{"compound": "gaseous SiMe2(OSiMe3)2", "system": "name: octamethyltrisiloxane", "method": "ωB97M-V//ωB97X-D3(BJ)", "vertical ionization energy [eV]": 9.82, "IE_ad [eV]": 8.93}
{"compound": "gaseous Pt(PF3)2", "system": "name: bis(trifluorophosphine)platinum", "method": "PBE0-D3(BJ)//ωB97X-D3(BJ)", "remark": "not checked against measurements", "vertical ionization energy [eV]": 9.19, "IE_ad [eV]": 8.52, "E(neutral) − E(anion) with both at the neutral equilibrium geometry [eV]": 0.76, "adiabatic electron affinity Eea [eV]": 1.13, "negative-ion vertical detachment energy [eV]": 1.47}
{"compound": "gaseous ZnCl(OiPr)", "system": "name: chloro(isopropoxo)zinc", "method": "B2GP-PLYP-D3(BJ)//ωB97X-D3(BJ)", "remark": "not checked against measurements", "vertical ionization energy [eV]": 9.91, "adiabatic electron affinity Eea [eV]": 0.74, "negative-ion vertical detachment energy [eV]": 2.14}
{"compound": "gaseous InCl(OH)2", "system": "name: chlorodihydroxoindium", "method": "r²SCAN-D4//ωB97X-D3(BJ)", "remark": "not checked against measurements", "vertical ionization energy [eV]": 10.66, "IE_ad [eV]": 10.34, "E(neutral) − E(anion) with both at the neutral equilibrium geometry [eV]": 0.72, "adiabatic electron affinity Eea [eV]": 1.82, "negative-ion vertical detachment energy [eV]": 2.87}
{"compound": "gaseous Nb(OH)2", "system": "name: dihydroxoniobium", "method": "B2GP-PLYP-D3(BJ)//ωB97X-D3(BJ)", "remark": "not checked against measurements", "vertical ionization energy [eV]": 7.11, "IE_ad [eV]": 7.05}
{"compound": "gaseous SnMeCl", "system": "name: chloro(methyl)tin", "method": "r²SCAN-D4//ωB97X-D3(BJ)", "remark": "not checked against measurements", "vertical ionization energy [eV]": 8.63, "IE_ad [eV]": 8.38, "E(neutral) − E(anion) with both at the neutral equilibrium geometry [eV]": 1.11, "adiabatic electron affinity Eea [eV]": 1.28, "negative-ion vertical detachment energy [eV]": 1.35}
{"compound": "gaseous GaMe(nBu)", "system": "name: butyl(methyl)gallium", "method": "r²SCAN-D4//ωB97X-D3(BJ)", "remark": "not checked against measurements", "vertical ionization energy [eV]": 6.71, "IE_ad [eV]": 5.61, "E(neutral) − E(anion) with both at the neutral equilibrium geometry [eV]": 0.44, "adiabatic electron affinity Eea [eV]": 0.96, "negative-ion vertical detachment energy [eV]": 1.23}
{"compound": "gaseous BH2(OtBu)", "system": "name: (tert-butoxy)borane", "method": "B2GP-PLYP-D3(BJ)//ωB97X-D3(BJ)", "remark": "not checked against measurements", "vertical ionization energy [eV]": 10.59, "IE_ad [eV]": 9.81}
{"compound": "gaseous AlH(SiMe3)", "system": "name: hydrido(trimethylsilyl)aluminium", "method": "PBE0-D3(BJ)//ωB97X-D3(BJ)", "remark": "not checked against measurements", "vertical ionization energy [eV]": 6.84, "IE_ad [eV]": 6.09, "E(neutral) − E(anion) with both at the neutral equilibrium geometry [eV]": 0.63, "adiabatic electron affinity Eea [eV]": 1.11, "negative-ion vertical detachment energy [eV]": 1.50}
{"compound": "gaseous InMe(NH2)", "system": "name: amido(methyl)indium", "method": "ωB97M-V//ωB97X-D3(BJ)", "remark": "not checked against measurements", "vertical ionization energy [eV]": 7.32, "IE_ad [eV]": 6.20, "E(neutral) − E(anion) with both at the neutral equilibrium geometry [eV]": 1.03}
{"compound": "gaseous Ru(PMe3)", "system": "name: (trimethylphosphine)ruthenium", "method": "CCSD(T)//ωB97X-D3(BJ)", "remark": "not checked against measurements", "vertical ionization energy [eV]": 5.92, "IE_ad [eV]": 5.75, "E(neutral) − E(anion) with both at the neutral equilibrium geometry [eV]": 0.46, "adiabatic electron affinity Eea [eV]": 0.59, "negative-ion vertical detachment energy [eV]": 0.62}
{"compound": "gaseous ZnCl2", "system": "name: zinc dichloride", "method": "PBE0-D3(BJ)//ωB97X-D3(BJ)", "vertical ionization energy [eV]": 11.31}
{"compound": "gaseous ScEtCl2", "system": "name: dichloro(ethyl)scandium", "method": "ωB97M-V//ωB97X-D3(BJ)", "remark": "not checked against measurements", "vertical ionization energy [eV]": 9.40, "IE_ad [eV]": 8.50, "E(neutral) − E(anion) with both at the neutral equilibrium geometry [eV]": 0.68, "electron affinity (adiabatic, anion rearranged) [eV]": 1.21, "vertical detachment energy (VDE) of the structurally rearranged anion [eV]": 1.60}
{"compound": "gaseous Si(O)HBr", "system": "name: bromohydridooxosilicon", "method": "r²SCAN-D4//ωB97X-D3(BJ)", "remark": "this method's mean absolute error is over its lab check's limit", "vertical ionization energy [eV]": 10.80}
{"compound": "gaseous NiCl2(NH3)", "system": "name: amminedichloronickel", "method": "PBE0-D3(BJ)//ωB97X-D3(BJ)", "remark": "not checked against measurements", "vertical ionization energy [eV]": 9.83, "E(neutral) − E(anion) with both at the neutral equilibrium geometry [eV]": 1.73, "adiabatic electron affinity Eea [eV]": 1.82, "negative-ion vertical detachment energy [eV]": 1.98}
{"compound": "gaseous Cd(OH)", "system": "name: hydroxocadmium", "method": "ωB97M-V//ωB97X-D3(BJ)", "remark": "not checked against measurements", "vertical ionization energy [eV]": 8.32, "IE_ad [eV]": 8.26, "E(neutral) − E(anion) with both at the neutral equilibrium geometry [eV]": 1.60, "adiabatic electron affinity Eea [eV]": 1.73, "negative-ion vertical detachment energy [eV]": 1.87}
{"compound": "gaseous SiMe2(SiH3)", "system": "name: dimethyl(silyl)silicon", "method": "ωB97M-V//ωB97X-D3(BJ)", "remark": "not checked against measurements", "vertical ionization energy [eV]": 7.22, "IE_ad [eV]": 6.38, "E(neutral) − E(anion) with both at the neutral equilibrium geometry [eV]": 0.74, "adiabatic electron affinity Eea [eV]": 1.43, "negative-ion vertical detachment energy [eV]": 1.99}
{"compound": "gaseous 1-C6H12", "system": "name: 1-hexene", "method": "r²SCAN-D4//ωB97X-D3(BJ)", "remark": "this method's mean absolute error is over its lab check's limit", "vertical ionization energy [eV]": 9.21}
{"compound": "gaseous c-C3F6", "system": "name: hexafluorocyclopropane", "method": "B2GP-PLYP-D3(BJ)//ωB97X-D3(BJ)", "vertical ionization energy [eV]": 12.18, "adiabatic electron affinity Eea [eV]": 0.27}
{"compound": "gaseous W(CO)4(OH2)", "system": "name: aquatetracarbonyltungsten", "method": "r²SCAN-D4//ωB97X-D3(BJ)", "remark": "not checked against measurements", "vertical ionization energy [eV]": 7.68, "IE_ad [eV]": 7.61, "E(neutral) − E(anion) with both at the neutral equilibrium geometry [eV]": 1.06, "adiabatic electron affinity Eea [eV]": 1.51, "negative-ion vertical detachment energy [eV]": 1.81}
{"compound": "gaseous Ni(C2H4)(CO)", "system": "name: carbonyl(ethylene)nickel", "method": "CCSD(T)//ωB97X-D3(BJ)", "remark": "not checked against measurements; a large triples correction", "vertical ionization energy [eV]": 7.75, "IE_ad [eV]": 7.39}
{"compound": "gaseous TaI5", "system": "name: tantalum pentaiodide", "method": "PBE0-D3(BJ)//ωB97X-D3(BJ)", "remark": "not checked against measurements; includes a large, rough spin-orbit shift", "vertical ionization energy [eV]": 8.38}
{"compound": "gaseous Si(CF3)", "system": "name: (trifluoromethyl)silicon", "method": "ωB97M-V//ωB97X-D3(BJ)", "remark": "not checked against measurements", "vertical ionization energy [eV]": 8.26, "adiabatic ionization energy (AIE) including structural rearrangement of the cation [eV]": 6.37, "E(neutral) − E(anion) with both at the neutral equilibrium geometry [eV]": 1.58, "negative-ion vertical detachment energy [eV]": 1.85}
{"compound": "gaseous BCl2(OPh)", "system": "name: dichloro(phenoxy)borane", "method": "ωB97M-V//ωB97X-D3(BJ)", "remark": "not checked against measurements", "vertical ionization energy [eV]": 9.23, "IE_ad [eV]": 8.76, "adiabatic electron affinity Eea [eV]": 0.01, "negative-ion vertical detachment energy [eV]": 1.52}